Simulation summary

crystal & space group & system & functional & remark & substitution energy [eV] \\
\hline
BiRaO2I & C2/c & F_{O} defect, 1 in 12 & DFT-HSE06 & - & -0.27 \\
BiSbAs2 & R3m & Ge substituting for Sb, 1 in 7 & DFT (LDA) & doubtful: it includes the strain energy of another functional's geometry & -0.01 \\
Pt5Cr & Amm2 & Mn_{Cr} defect, 1 in 6 & DFT-PBEsol & - & -0.30 \\
Ga7Te10 & R32 & Co_{Te} defect (site 2 of 5), 1 in 20 & DFT-r2SCAN & - & 2.17 \\
Y8GeP3Se4 & R-3m & S substituting for P, 1 in 6 & MACE-MPA-0 (machine-learned potential) & - & -0.56 \\
NbCu3S2Te2 & Cmm2 & P_{S} defect, 1 in 8 & DFT-PBEsol & - & 1.61 \\
Ni3PtCa2 & R-3m & Ti_{Ca} defect, 1 in 8 & MS-B86bl & doubtful: it includes the strain energy of another functional's geometry & 0.15 \\
BiCu2TlCl6 & R-3 & Sb_{Bi} defect, 1 in 4 & DFT-PBEsol & - & 0.54 \\
spinel GeCu2O4 & - & P_{Cu} defect, 1 in 8 & DFT-PBEsol & doubtful: it relaxed to a cell whose proportions differ from the given one's by over 8% & -1.10 \\
InZnSr6 & C2/m & Y_{Sr} defect (12-fold site), 1 in 24 & DFT-HSE06 & - & 0.92 \\
Zn8S3Se2Te3 & Pm & Sb_{Se} defect (site 2 of 2), 1 in 4 & DFT-r2SCAN & - & 2.16 \\
antiferrodistortive STO & - & Ca_{Ti} defect, 1 in 8 & r2SCAN+rVV10 & - & 7.43 \\
K2S2O5 & P21/m & H_{O} defect (site 1 of 3), 1 in 20 & DFT-r2SCAN & - & 3.60 \\
Cu2GaAlO4 & Imm2 & Hg substituting for Cu (site 2 of 3), 1 in 8 & DFT-PBEsol & - & 1.79 \\
RuTiP & P31m & Te_{P} defect (next to 6 Ru and 3 Ti), 1 in 9 & DFT (LDA) & doubtful: it includes the strain energy of another functional's geometry & 3.01 \\
Y2MgTe4 & I41/amd & P_{Te} defect, 1 in 16 & DFT-HSE06 & doubtful: it includes the strain energy of another functional's geometry & 2.18 \\